- tetragonal RhPt12In3 in P4/mmm, #123, neutral point defect Rh(In) (site 2 of 2), 32-atom simulation cell: PBEsol density of states within about 0.4 eV of the Fermi level 1.004 states/eV per atom
- (11-20)-oriented rhombohedral AgInSn surface in R3m, #160, 6.7 Å thin film: r2SCAN+SOC (remark: doubtful) work function 4.14 eV
- In4Ga3N7 in I-4m2: GFN1-xTB (tight binding) shear modulus (Hill average) 37.44 GPa, Young's modulus (Hill average) 98.09 GPa, elastic constant C11 141.6 GPa, elastic constant C12 46.70 GPa, elastic constant C13 68.90 GPa, elastic constant C33 122.3 GPa
- monoclinic Hf5C4O in C2/m, #12, point defect P(C) (site 1 of 2), site fraction 1/12: r²SCAN density of states within about 0.4 eV of the Fermi level 0.212 states/eV per atom